Ca₇Ge₂NbN₉ (No. 11)
functional: DFT (r2SCAN)
Ge 4s orbital occupancy per atom: 1.0
VBM-referenced center of mass of the occupied Ge 4s partial DOS: -10.33 eV
Ge 4p orbital occupancy per atom: 1.2
VBM-referenced center of mass of the occupied Ge 4p partial DOS: -3.60 eV
Nb 4d orbital occupancy per atom: 3.1
VBM-referenced center of mass of the occupied Nb 4d partial DOS: -2.57 eV

MgZr₆Zn₅ (No. 71)
functional: DFT (r2SCAN)
Zr 4d orbital occupancy per atom: 3.5
centroid of the occupied Zr 4d PDOS (EF = 0): -1.61 eV
Zn 3d orbital occupancy per atom: 9.9
centroid of the occupied Zn 3d PDOS (EF = 0): -7.21 eV

K₂CdHfTe₄ (No. 10)
functional: r2SCAN+rVV10
K 3p orbital occupancy per atom: 6.0
VBM-referenced center of mass of the occupied K 3p partial DOS: -14.48 eV
Cd 4d orbital occupancy per atom: 10
VBM-referenced center of mass of the occupied Cd 4d partial DOS: -8.63 eV
Hf 5d orbital occupancy per atom: 2.6
Te 5s orbital occupancy per atom: 1.8

BaAuTe2 (I-42d)
functional: r2SCAN+rVV10
Ba 5p orbital occupancy per atom: 6.0
centroid of the occupied Ba 5p PDOS (EF = 0): -13.84 eV
Au 5d orbital occupancy per atom: 9.7
centroid of the occupied Au 5d PDOS (EF = 0): -4.62 eV
Te 5s orbital occupancy per atom: 1.9
centroid of the occupied Te 5s PDOS (EF = 0): -11.26 eV

LiCu(SO₄)(OH) (No. 11)
functional: r2SCAN+U
Cu 3d orbital occupancy per atom: 9.2
VBM-referenced center of mass of the occupied Cu 3d partial DOS: -3.20 eV
H 1s orbital occupancy per atom: 0.3
VBM-referenced center of mass of the occupied H 1s partial DOS: -6.37 eV
S 3p orbital occupancy per atom: 1.2
VBM-referenced center of mass of the occupied S 3p partial DOS: -6.40 eV

C22H26Br2N2O2 (P-1)
functional: r2SCAN+rVV10
C 2p orbital occupancy per atom: 2.8
VBM-referenced center of mass of the occupied C 2p partial DOS: -4.99 eV
H 1s orbital occupancy per atom: 0.7
VBM-referenced center of mass of the occupied H 1s partial DOS: -5.41 eV
O 2p orbital occupancy per atom: 4.6
VBM-referenced center of mass of the occupied O 2p partial DOS: -4.78 eV

BaV(SO4)2 (R-3)
functional: r2SCAN+U
O 2p orbital occupancy per atom: 4.9
VBM-referenced center of mass of the occupied O 2p partial DOS: -5.74 eV

KFeAuI₅ (No. 15)
functional: r2SCAN+U+rVV10
K 3p orbital occupancy per atom: 6.0
VBM-referenced center of mass of the occupied K 3p partial DOS: -13.19 eV
Fe 3d orbital occupancy per atom: 6.1
VBM-referenced center of mass of the occupied Fe 3d partial DOS: -5.44 eV
Au 5d orbital occupancy per atom: 9.7
VBM-referenced center of mass of the occupied Au 5d partial DOS: -2.28 eV

PtZn₂ (No. 63)
functional: DFT (r2SCAN)
Pt 5d orbital occupancy per atom: 9.4
centroid of the occupied Pt 5d PDOS (EF = 0): -3.55 eV
Zn 3d orbital occupancy per atom: 10
centroid of the occupied Zn 3d PDOS (EF = 0): -7.65 eV

NaClO₄·2H₂O (No. 2)
functional: r2SCAN+rVV10
H 1s orbital occupancy per atom: 0.3
VBM-referenced center of mass of the occupied H 1s partial DOS: -6.01 eV
Cl 3p orbital occupancy per atom: 1.4
VBM-referenced center of mass of the occupied Cl 3p partial DOS: -7.08 eV
O 2p orbital occupancy per atom: 4.8
VBM-referenced center of mass of the occupied O 2p partial DOS: -2.61 eV

C₁₀H₁₀N₄O₃ (No. 5)
functional: r2SCAN+rVV10
C 2p orbital occupancy per atom: 2.6
VBM-referenced center of mass of the occupied C 2p partial DOS: -5.49 eV
H 1s orbital occupancy per atom: 0.6
VBM-referenced center of mass of the occupied H 1s partial DOS: -6.41 eV
O 2p orbital occupancy per atom: 4.7
VBM-referenced center of mass of the occupied O 2p partial DOS: -4.85 eV

PbSbO(PO₄) (No. 2)
functional: DFT (r2SCAN)
Pb 6s orbital occupancy per atom: 1.9
VBM-referenced center of mass of the occupied Pb 6s partial DOS: -5.66 eV
Pb 6p orbital occupancy per atom: 0.8
VBM-referenced center of mass of the occupied Pb 6p partial DOS: -4.02 eV
Sb 5s orbital occupancy per atom: 1.6
VBM-referenced center of mass of the occupied Sb 5s partial DOS: -6.12 eV

AgHfF₅ (No. 71)
functional: DFT (r2SCAN)
Ag 4d orbital occupancy per atom: 10
VBM-referenced center of mass of the occupied Ag 4d partial DOS: -0.79 eV
Hf 5d orbital occupancy per atom: 1.4
VBM-referenced center of mass of the occupied Hf 5d partial DOS: -5.51 eV
F 2p orbital occupancy per atom: 5.6
VBM-referenced center of mass of the occupied F 2p partial DOS: -4.57 eV

KSr₃IrO₆ (No. 167)
functional: DFT (r2SCAN)
K 3p orbital occupancy per atom: 5.9
VBM-referenced center of mass of the occupied K 3p partial DOS: -13.22 eV
Ir 5d orbital occupancy per atom: 6.4
VBM-referenced center of mass of the occupied Ir 5d partial DOS: -4.61 eV
O 2p orbital occupancy per atom: 5.1
VBM-referenced center of mass of the occupied O 2p partial DOS: -3.22 eV

K₆Co₃Br₁₄ (No. 143)
functional: r2SCAN+U+rVV10
K 3p orbital occupancy per atom: 6.0
centroid of the occupied K 3p PDOS (EF = 0): -11.95 eV
Co 3d orbital occupancy per atom: 7.3
centroid of the occupied Co 3d PDOS (EF = 0): -3.31 eV
Br 4p orbital occupancy per atom: 5.6
centroid of the occupied Br 4p PDOS (EF = 0): -1.39 eV

PrPdIn₂ (No. 107)
functional: DFT (r2SCAN)
In 5p orbital occupancy per atom: 2.0
centroid of the occupied In 5p PDOS (EF = 0): -2.47 eV

C₁₂H₁₄N₂O₄S (No. 7)
functional: r2SCAN+rVV10
N 2p orbital occupancy per atom: 3.6
VBM-referenced center of mass of the occupied N 2p partial DOS: -5.80 eV
S 3p orbital occupancy per atom: 4.4
VBM-referenced center of mass of the occupied S 3p partial DOS: -1.21 eV

C₁₁H₁₆Cl₂N₂O₂Zn (No. 2)
functional: r2SCAN+rVV10
C 2p orbital occupancy per atom: 2.8
VBM-referenced center of mass of the occupied C 2p partial DOS: -5.40 eV
O 2p orbital occupancy per atom: 4.8
VBM-referenced center of mass of the occupied O 2p partial DOS: -4.07 eV
Cl 3p orbital occupancy per atom: 5.7
VBM-referenced center of mass of the occupied Cl 3p partial DOS: -1.79 eV

Y2CoGa8 (P4/mmm)
functional: DFT (r2SCAN)
Ga 4p orbital occupancy per atom: 2.0
centroid of the occupied Ga 4p PDOS (EF = 0): -3.54 eV

neodymium diantimonide (NdSb₂) (No. 64)
functional: r2SCAN+rVV10
Nd 5d orbital occupancy per atom: 2.2
centroid of the occupied Nd 5d PDOS (EF = 0): -2.27 eV
Sb 5s orbital occupancy per atom: 1.6
centroid of the occupied Sb 5s PDOS (EF = 0): -9.04 eV
Sb 5p orbital occupancy per atom: 3.4
centroid of the occupied Sb 5p PDOS (EF = 0): -2.38 eV

YIn₃Te₄ (No. 166)
functional: r2SCAN+rVV10
Te 5p orbital occupancy per atom: 4.4
centroid of the occupied Te 5p PDOS (EF = 0): -2.99 eV

Y₂Ru₅Zn₅ (No. 47)
functional: DFT (r2SCAN)
Y 4d orbital occupancy per atom: 2.2
centroid of the occupied Y 4d PDOS (EF = 0): -2.47 eV
Ru 4d orbital occupancy per atom: 7.6
centroid of the occupied Ru 4d PDOS (EF = 0): -2.38 eV
Zn 3d orbital occupancy per atom: 9.9
centroid of the occupied Zn 3d PDOS (EF = 0): -7.45 eV

BaPdSi₂ (No. 63)
functional: DFT (r2SCAN)
Ba 5p orbital occupancy per atom: 6.0
centroid of the occupied Ba 5p PDOS (EF = 0): -13.09 eV
Pd 4d orbital occupancy per atom: 9.3
centroid of the occupied Pd 4d PDOS (EF = 0): -3.70 eV
Si 3p orbital occupancy per atom: 3.1
centroid of the occupied Si 3p PDOS (EF = 0): -2.72 eV

C20H13N3OS (P-1)
functional: r2SCAN+rVV10
N 2p orbital occupancy per atom: 3.6
VBM-referenced center of mass of the occupied N 2p partial DOS: -4.22 eV
S 3p orbital occupancy per atom: 3.1
VBM-referenced center of mass of the occupied S 3p partial DOS: -4.81 eV

NaLaGa₄S₈ (No. 70)
functional: DFT (r2SCAN)
S 3p orbital occupancy per atom: 4.7
VBM-referenced center of mass of the occupied S 3p partial DOS: -1.93 eV

Sr₃Ni₆Sb₄P₂ (No. 71)
functional: DFT (r2SCAN)
P 3p orbital occupancy per atom: 3.9
centroid of the occupied P 3p PDOS (EF = 0): -4.75 eV

Er₇C₂NI₁₂ (No. 2)
functional: r2SCAN+rVV10
I 5p orbital occupancy per atom: 5.3
VBM-referenced center of mass of the occupied I 5p partial DOS: -2.67 eV

Cu₂MnSnSeS₃ (No. 8)
functional: DFT (r2SCAN)
Sn 5p orbital occupancy per atom: 2.0
Se 4p orbital occupancy per atom: 4.8
VBM-referenced center of mass of the occupied Se 4p partial DOS: -3.55 eV
S 3p orbital occupancy per atom: 4.8
VBM-referenced center of mass of the occupied S 3p partial DOS: -4.13 eV

ZrPdCu₂ (No. 59)
functional: DFT (r2SCAN)
Zr 4d orbital occupancy per atom: 3.2
centroid of the occupied Zr 4d PDOS (EF = 0): -2.81 eV
Pd 4d orbital occupancy per atom: 9.2
centroid of the occupied Pd 4d PDOS (EF = 0): -3.82 eV
Cu 3d orbital occupancy per atom: 9.7
centroid of the occupied Cu 3d PDOS (EF = 0): -3.19 eV

BaCuNpSe4 (P21/m)
functional: r2SCAN+rVV10
Ba 5p orbital occupancy per atom: 6.0
centroid of the occupied Ba 5p PDOS (EF = 0): -13.01 eV
Cu 3d orbital occupancy per atom: 9.7
centroid of the occupied Cu 3d PDOS (EF = 0): -2.52 eV
Np 6d orbital occupancy per atom: 2.2
Np 5f orbital occupancy per atom: 4.0

PbInPuBr₆ (No. 163)
functional: r2SCAN+U
Pu 6d orbital occupancy per atom: 1.8
Pu 5f orbital occupancy per atom: 5.2
VBM-referenced center of mass of the occupied Pu 5f partial DOS: -0.90 eV
Br 4p orbital occupancy per atom: 5.3
VBM-referenced center of mass of the occupied Br 4p partial DOS: -2.35 eV

Cs₂PbF₈ (No. 12)
functional: DFT (r2SCAN)
Cs 5p orbital occupancy per atom: 6.0
VBM-referenced center of mass of the occupied Cs 5p partial DOS: -4.09 eV
Pb 6s orbital occupancy per atom: 0.8
VBM-referenced center of mass of the occupied Pb 6s partial DOS: -5.44 eV
Pb 6p orbital occupancy per atom: 0.6
VBM-referenced center of mass of the occupied Pb 6p partial DOS: -2.03 eV